DFT results

Within PET-OMat-S (machine-learned potential), tetragonal Hf₂SnSb₃ (space group P-4m2, tetragonal) is found to have an incompressibility of 84 GPa. monoclinic ordered CaLaAl₁.₅Ga₀.₅Si₂ (space group Cm, monoclinic) was studied in PBEsol, where its incompressibility equals 68 GPa. ScPt2Zn (space group I4/mmm) was studied in PBEsol, where its incompressibility equals 179 GPa. Within HSE06, trigonal ordered PbGe₀.₇₅Sn₀.₂₅ (space group P3m1, trigonal) is found to have an incompressibility of 39 GPa. orthorhombic Zr₃B₄ (space group Immm, orthorhombic) was studied in PBEsol, where its incompressibility equals 203 GPa. Within PET-OMAD-S (machine-learned potential), tetragonal Ca₃MgSc₂Ag₆ (space group I4mm, tetragonal) is found to have an incompressibility of 53 GPa. Ba3CuAg2O6 (space group C2/m) was studied in PBEsol, where its incompressibility equals 101 GPa. Within PBEsol, tetragonal Ca₂SrTi₂O₇ (space group I4/mmm, tetragonal) is found to have an incompressibility of 162 GPa. trigonal RbAgSnCl₆ (space group P312, trigonal) was studied in PBEsol, where its incompressibility equals 14 GPa. In2GaAl3Sb6 (space group C222) was studied in PBEsol, where its incompressibility equals 50 GPa. cubic CaAl₂La (space group Fm-3m, cubic) was studied in HSE06, where its incompressibility equals 46 GPa. Within SG4, monoclinic ordered LiMgIn₀.₅Ga₀.₅O₃ (space group C2, monoclinic) is found to have an incompressibility of 139 GPa. Experiment gives SrF2 (Fm-3m) a bulk modulus of 69.87 GPa (fluorite, 300 K, adiabatic, ultrasonic pulse). cubic SrF₂ (starting from the orthorhombic Pnma phase) was studied in PET-OMAD-S (machine-learned potential), where its incompressibility equals 74 GPa. trigonal SnInAsSe (space group P3m1, trigonal) was studied in rev-vdW-DF2, where its incompressibility equals 31 GPa. Within PBEsol, monoclinic Ga₂Si₂O₇ (space group C2/m, monoclinic) is found to have an incompressibility of 185 GPa. cubic SrPdF₆ (space group Fm-3m, cubic) was studied in HSE06, where its incompressibility equals 51 GPa.